{"formula": "SiO2 (amorphous, F coverage 4.1 nm⁻²)", "case": "etch step (*O)SiF3 + HF(g) + NH3(g) → *OH + NH3(g) + SiF4(g) (HF breaking the last Si-O back bond, with NH3 as the proton's relay; once the site has reacted with 2 HF), at the Si that starts bonded to F at 1.56, F at 1.57, F at 1.57 and O at 1.60 Å, whose 1.60 Å bond breaks, 1.45 nm² cell", "xc": "r2SCAN+rVV10", "remark": "not checked against measurements; one patch of a glass that a learned potential made; one site of one small amorphous model; the surface is metastable, as it has a lower form", "reaction energy ΔE_r (free reactants → free products) [eV]": -0.03, "ΔE (separated reactants → adsorbed products) [eV]": -0.94, "combined desorption energy of the two volatile products [eV]": 0.91}
{"formula": "Ti-doped orthorhombic Pbcn HfO2 with 6.25% of cation sites doped", "case": "clamped to the polar phase's (001) plane at 0% biaxial strain, in its own lowest orientation, one quasi-random Hf30Ti2O64 cell", "xc": "LDA", "remark": "not checked against measurements", "shortest edge length of the pseudo-cubic unit cell [angstrom]": 4.958, "intermediate pseudocubic lattice parameter [angstrom]": 5.170, "longest pseudocubic lattice parameter [angstrom]": 5.540}
{"formula": "α-Al2O3", "case": "nearest-neighbor La_Al–Ga_Al pair, charge 0", "xc": "r²SCAN", "QTAIM charge of a single O atom 2.9 Å away from the defect centre [e]": -1.63, "average Bader charge of 2 O atoms 3.0 Å from the defect center [e]": -1.58, "QTAIM charge of a single O atom 3.4 Å away from the defect centre [e]": -1.61, "QTAIM charge of a single O atom 3.7 Å away from the defect centre [e]": -1.67, "QTAIM charge of a single O atom 3.8 Å away from the defect centre [e]": -1.58, "net Bader charge of one oxygen atom located 3.9 Å from the center of the defect, for the lower-valued of 2 kinds of site there [e]": -1.67}
{"formula": "hexagonal La2O3", "sg": "P-3m1", "case": "C on La's site, net spin 1 μB at charge -2 and 2 μB at charge -3, in a metastable form at charge -2", "xc": "HSE06", "remark": "one charge is never the lowest (negative U); the same atoms are lower as another defect; the host also self-traps holes; such energies were too low in their lab check", "vertical transition energy for radiative hole capture, initial charge state -3 [eV]": 2.19, "Franck-Condon photoionization energy for hole release from charge -2 [eV]": 4.70}
{"formula": "transition state in the aqueous cleavage of the Si-H bond of Si(SiH3)2(OH)-H (a cluster model of silicon) by acid hydrolysis with H3O⁺", "case": "3 further explicit waters, etchant at 1 mol/L, direct path with no adduct; at this point: Si-O forms, Si-H breaks and 2 H transfers", "xc": "ωB97M-V/SMD//B3LYP-D4", "Si-H WBO (bond to leaving group)": 0.38, "IAO atomic charge at the Si centre [e]": 0.90, "leaving-hydrogen IAO charge [e]": -0.25, "Wiberg bond index of the forming Si–O bond": 0.37}
{"formula": "isolated W_ad on H:Si(100)-(2×1) (one Si–H bond per dimer atom)", "case": "including any reaction with the surface", "xc": "HSE06+D3(BJ)//r2SCAN+rVV10", "remark": "the same calculation in r2SCAN+rVV10 missed its lab check; an atom lies within the surface; it reacts with the surface, and a lower structure may well be missing", "energy gain on adsorption of an isolated atom, E(slab) + E(free atom) − E(adatom/slab) [eV]": 4.90}
{"formula": "monoclinic HfO2(-111) hydroxylated to 2.3 bridged and 2.3 terminal OH groups/nm²", "case": "C atom (in C8H20N2OTa; bonded to 3 H and C; C-C 1.52 Å; one of 2 alike) of the adsorbed product of the step O-Ta(NtBu)(NEt2)2* + H2O → O-Ta(NtBu)(NEt2)(OH)* + HNEt2 (earlier: Ta(NtBu)(NEt2)3 binds at O-H and loses NEt2 as HNEt2), coverage 0.76 per nm²", "xc": "r2SCAN+rVV10", "remark": "the product may have lower forms", "carbon–hydrogen bond length [angstrom]": 1.09, "height h above the top non-H atom of the adsorbate-free slab [angstrom]": 3.1}
{"formula": "diffusion of the Co vacancy along the coincidence interface of Si-terminated CoSi2(111) with N-terminated wurtzite AlN(000-1)", "case": "matched at 9:13 surface cells, rotated by 13.9°, AlN strained by 0.7% and 0.7%", "xc": "PBEsol", "remark": "the same calculation in r2SCAN missed its lab check; an idealized interface", "barrier height for diffusive migration along [-101] [eV]": 1.85, "barrier height for diffusive migration along [1-21] [eV]": 1.85, "minimum migration barrier over directions, relative to the bulk value [eV]": -0.71, "migration barrier in the easiest direction minus the bulk's, plus the segregation energy [eV]": -1.78}
{"formula": "bare Al(111)", "case": "ordered monolayer of the phosphonic acid C18H39O3P (R-PO(OH)2 → RPO3* + H2, R = octadecyl), 4.15 molecules per nm², 2 per cell", "xc": "optB88-vdW on rev-vdW-DF2 geometries", "remark": "not checked against measurements; noisy by about 0.05 eV", "work function of the bare surface [eV]": 4.21}
{"formula": "amorphous InGaZnO4 with 6.9 OH/nm²", "case": "band of the antisymmetric C-H stretch of CH3 bonded to C (6 modes per cell) at the reacting site after the step O-H* + Si(OEt)4 → O-Si(OEt)3* + EtOH, 1.2 nm² cell", "xc": "rev-vdW-DF2", "remark": "one small patch, and a learned potential made the glass; the product may have lower forms", "average bond length for the stretching mode [angstrom]": 1.103}
{"formula": "elementary step CH3CH2CHCH2* + * → CH3CHCHCH2* + H* on Ir(100)", "xc": "rev-vdW-DF2", "remark": "not checked against measurements", "reaction energy for separately adsorbed reactants and products [eV]": -0.62}
{"formula": "the reaction NH3* → NH2* + H* on Ru(10-15) precovered with 2.2 tmm per nm²", "case": "1.35 nm² cell, tmm: trimethylenemethane", "xc": "optB88-vdW//rev-vdW-DF2", "remark": "the same calculation in rev-vdW-DF2 missed its lab check on clean surfaces' barriers; the layer rearranges into a lower form than its reference; the layer has a lower arrangement that the search missed; counts from the reactant's rearranged layer; the top may be too high, as its layer is in a higher form than the reactant's; the search may have missed a lower arrangement of the layer", "activation energy (E_a) relative to the adsorbed reactant state [eV]": 0.91}
{"formula": "amorphous In-Zn oxide (In:Zn = 1:3)", "case": "O atom (bonded to 2 In and 2 Zn; 3.28 Å from the defect) at an O vacancy holding two H (charge 0; as two H on metals; the missing O was bonded to 4 Zn; nearest metals Zn at 1.7 Å, Zn at 2.0 Å, Zn at 2.5 Å, Zn at 3.1 Å and Zn at 3.4 Å)", "xc": "LAK on r2SCAN geometries", "remark": "such values missed their lab check; a learned potential made the glass; includes a lasting rearrangement of the glass; the sign means little, as η is near 1", "oxygen-17 quadrupolar coupling C_Q [MHz]": -1.61}
{"formula": "gas-phase ligand exchange MoH2(EtCp)2 + Al(CH3)3 → MoH(EtCp)2(CH3) + AlH(CH3)2", "xc": "PBE0-D3(BJ)//ωB97X-D3(BJ)", "remark": "not checked against measurements", "heat of reaction ΔH at 298 K [kJ/mol]": 85.4}
{"formula": "the reaction Sc(MeCp)3* → Sc(cyclo[C(CH2)CHCHCHCH])(MeCp)2* + H* on Sc/Si-terminated ScSi(010) (axes c < a < b)", "xc": "harmonic transition-state theory on r2SCAN+rVV10//rev-vdW-DF2", "remark": "the same calculation in rev-vdW-DF2 missed its lab check on barriers; an adsorbed state has a lower form, perhaps behind a barrier", "log₁₀ of the forward rate constant k_f (s⁻¹) at 200 °C": 4.0, "log₁₀ of the forward rate constant k_f (s⁻¹) at 300 °C": 5.5, "log₁₀ of the forward rate constant k_f (s⁻¹) at 400 °C": 6.6}
{"formula": "2H-AlN", "case": "nearest-neighbor Mg_Al–C_N pair, charge -1, spin 1/2, about C3v symmetry, nucleus: C with 3 Al at 1.91 Å and 1 Mg at 2.16 Å, part of the defect and with the most spin", "xc": "PBEsol on HSE06 geometries", "¹³C Fermi contact term a [MHz]": 29.1, "¹³C anisotropic hyperfine parameter b (A∥ = a + 2b) [MHz]": 53.4, "site spin magnetisation (Voronoi-cell integration) [electrons]": 0.612}
{"formula": "Ti2N", "sg": "P42/mnm", "case": "V_N–Ar complex, Ar next to 6 Ti", "xc": "r²SCAN", "lowest of the three local vibrational mode energies of Ar (host atoms fixed) [meV]": 35, "Ar vibrational energy ħω (middle of three modes, frozen host lattice) [meV]": 36, "energy of the highest of the three local vibrational modes of Ar in a frozen host lattice [meV]": 43}
{"formula": "hydrogenated amorphous carbon (a-C:H) with 36% H (modelled as C96H54)", "case": "reaction C=C + HBr → C(Br)-CH of one molecule with one C=C bond, at one 1.34 Å bond picked as typical, with the attacked C bonded to 1 H and 2 C, and the double bond's other C to 3 C at angles of 114° and 123° to the bond", "xc": "r2SCAN on r2SCAN+rVV10 geometries", "remark": "the same calculation in r2SCAN+rVV10 missed its lab check on reaction energies; the glass is a bond-switching model", "net reaction energy E_rxn (reference: molecule in vacuum and empty glass matrix, negative values favorable) [eV]": 1.71}
{"formula": "MFM capacitor at 0 V (ferroelectric: Pca21 Hf0.5Zr0.5O2 (111), both electrodes: Pt (111))", "case": "6 cation planes thick, ordered alloy, fcc Pt strained to fit the film, abrupt single-domain model, polarization counted from cubic fluorite, with Al in place of all the outermost cations and 1/2 O removed for each outermost cation at its top interface, polarized away from the top interface", "xc": "r2SCAN+rVV10", "remark": "not checked against measurements; an electrode reconstructed", "out-of-plane electric field in the film (negative when opposite to the polarization) [MV/cm]": -0.6}
{"formula": "bare (-111) surface of monoclinic ZrO2", "case": "surface O atom (bonded to 2 Zr, and to C of the adsorbate; 0.1 Å above the adsorbate-free surface's top heavy atom) beside intact adsorbed CO2, coverage 0.75 per nm²", "xc": "r2SCAN ΔSCF on r2SCAN+rVV10 geometries", "remark": "its lab check passed, but had no case like this", "E_B(O 1s) (adsorbate-free surface E_vac = 0, calibrated to one experimental line) [eV]": 536.83, "O 1s BE shift from the substrate signal [eV]": 1.68, "ΔBE_initial(O 1s) vs. substrate peak [eV]": 0.74, "final-state term of ΔE_B(O 1s) relative to the substrate peak [eV]": 0.94}
{"formula": "3C-SiC", "sg": "F-43m", "case": "Mn on Si's site, 3C polytype, charge -2, spin 5/2, about Td symmetry", "xc": "r2SCAN on HSE06 geometries", "combined contribution of all carbon atoms to the net spin magnetisation [electrons]": 0.43, "combined contribution of all manganese atoms to the net spin magnetisation [electrons]": 3.97, "combined contribution of all silicon atoms to the net spin magnetisation [electrons]": 0.60}
{"formula": "a shorted capacitor of wurtzite GaN (0001) between Ir(111) electrodes", "case": "8 cation planes thick, fcc Ir strained to fit the film, abrupt single-domain model", "xc": "self-consistent HSE06 on r2SCAN+rVV10 geometries", "remark": "the same calculation in HSE06 missed its lab check; in GaN, electron barriers came out too high and hole barriers too low; a hybrid is unreliable in the metal", "Schottky barrier for electrons Φ_Bn (P away from the contact) [eV]": 1.75, "Schottky barrier for electrons Φ_Bn (P toward the contact) [eV]": 2.26, "hole Schottky barrier height with polarization pointing away from the interface [eV]": 1.50, "hole barrier height for polarization directed toward the interface [eV]": 0.99}
{"formula": "a free-standing (-111) film of 6 cation layers cut from monoclinic (P21/c) ZrO2", "case": "bare, doped with 1 La for Zr and 1 F for O per 44 Å² cell, dopants in the middle layers", "xc": "r2SCAN on r2SCAN+rVV10 geometries", "remark": "not checked against measurements", "lanthanum dissolution energy (hexagonal La2O3 + HF in, monoclinic ZrO2 + H2O out) [eV per La]": 0.050, "magnitude of the doping-induced change in the vacuum-level step [eV]": 0.38}
{"formula": "arsenic vacancy with an added hydrogen atom near the interface of Al2O3 deposited on cation-terminated In0.5Ga0.5As(001)", "case": "7.9 Å into the In0.5Ga0.5As from interface 1, the upper cation-terminated (001) face of In0.5Ga0.5As against Al2O3", "xc": "HSE06", "remark": "one site in one model; one charge is only metastable; this method missed its lab check", "(+1/0) charge transition level above the VBM of In0.5Ga0.5As [eV]": -0.16}
{"formula": "reaction MoO(Cp)* → Mo(Cp)* + O* on Mo(321)", "xc": "harmonic transition-state theory on RPBE//rev-vdW-DF2", "remark": "an adsorbate's ring lies on the surface, and has nearly left its metal", "log₁₀ of the forward rate constant k_f (s⁻¹) at 200 °C": 7.2, "log₁₀ of the forward rate constant k_f (s⁻¹) at 300 °C": 8.2, "log₁₀ of the forward rate constant k_f (s⁻¹) at 400 °C": 8.9}
{"formula": "amorphous phase of WO3", "case": "reaction W-O + H2O → W-OH + H-O of one molecule with one W-O bond, at one 1.94 Å bond picked as typical, with the attacked W bonded to 6 O, and the leaving O to 2 W at an angle of 121° to the bond", "xc": "PBE0-D3(BJ) on r2SCAN+rVV10 geometries", "remark": "the same calculation in r2SCAN+rVV10 missed its lab check on reaction energies; a learned potential made the glass; other bonds change too; its cells are open ones, with large voids; the search is unsure in glasses with a metal", "net reaction energy E_rxn (reference: molecule in vacuum and empty glass matrix, negative values favorable) [eV]": 0.13}
{"formula": "polar orthorhombic (Pca21) HfO2 with Al on 9.38% of the cation sites and V on 9.38% of the cation sites", "case": "stress-free, one quasi-random Hf26Al3V3O64 cell", "xc": "r2SCAN+rVV10", "average AIM (Bader) charge of Al [e]": 2.59, "average AIM (Bader) charge of Hf [e]": 2.73, "average AIM (Bader) charge of V [e]": 2.36, "average AIM (Bader) charge of O [e]": -1.34}
{"formula": "cleavage of Si2H6* to 2 SiH3* on Co/Si-terminated CoSi(100) at 3.4 CH2CHCH2 nm⁻² precoverage", "case": "1.17 nm² cell", "xc": "harmonic transition-state theory on optB88-vdW//rev-vdW-DF2", "remark": "the same calculation in rev-vdW-DF2 missed its lab check on clean surfaces' barriers; the layer rearranges into a higher form than its reference, and a lower one may exist; only an estimate, as no saddle converged", "log10 of the reverse rate constant in s⁻¹ at 300 °C, per site at unit coverages": 4.5, "decadic logarithm of the reactive sticking coefficient at 300 °C in the absence of blocking by the layer": -1.1}
{"formula": "anatase TiO2", "sg": "I41/amd", "case": "Ni on Ti's site, charge +2, spin 1, about C2 symmetry, nucleus: Ni with 6 O at 1.84 to 1.86 Å, part of the defect, 1.84 Å from the atom with the most spin", "xc": "r2SCAN on HSE06 geometries", "remark": "transition-metal guests' couplings missed their lab check; a lower, rearranged state exists", "isotropic ⁶¹Ni hyperfine interaction [MHz]": 19.6, "⁶¹Ni anisotropic hyperfine interaction constant b (A_∥ = a + 2b) [MHz]": 6.48}
{"formula": "TiSi", "sg": "Pnma", "case": "Ir diffusing by the vacancy mechanism, on Si's site, paired with a vacancy of Si, axes b < c < a", "xc": "PBEsol on r2SCAN geometries", "remark": "not checked against measurements; an upper bound; activation energies built on it missed their lab check", "energy barrier for migration parallel to [010] [eV]": 2.76, "upper limit on the migration energy for diffusion in all three dimensions [eV]": 3.14, "highest saddle-point energy for solute jumps, relative to the most stable solute–vacancy pair [eV]": 2.72}
{"formula": "HfZrO4", "sg": "P-1", "case": "Pt_i, an ordered alloy", "xc": "DD-RSH-CAM", "shortest Pt–O separation, defect charge +4 [angstrom]": 1.97, "shortest Pt–O separation, defect charge +2 [angstrom]": 1.99, "shortest Pt–O separation, defect charge 0 [angstrom]": 1.98, "shortest Pt–O separation, defect charge -2 [angstrom]": 2.17}
{"formula": "BeTe", "sg": "F-43m", "case": "(1 1 1) slab, 19.6 Å slab, with a stepped cut in a cell of 8.01 × 8.01 Å at 60°, on one of the slab's two faces, for the Te atom 0.06 Å below the outermost atom", "xc": "r²SCAN", "remark": "may depend on the slab's thickness", "QTAIM atomic charge [e]": -1.51, "closest Te-Be contact [angstrom]": 2.324}